First-principles data

| compound | case | theory | remark | enthalpy at 298 K relative to the separated reactants [kJ/mol] |
|---|---|---|---|---|
| reactant complex of the gas-phase protolysis Ti(N(CH3)2)2Cl2 + HCOOH → Ti(N(CH3)2)(HCOO)Cl2 + HN(CH3)2 | singlet state | r2SCAN-D4//ωB97X-D3(BJ) | not checked against measurements | -42.8 |
| the reactant complex of the gas-phase ligand exchange Ti(N(CH3)2)2Cl2 + AlH3 → TiH(N(CH3)2)2Cl + AlH2Cl | singlet | PBE0-D3(BJ)//ωB97X-D3(BJ) | not checked against measurements | -134.5 |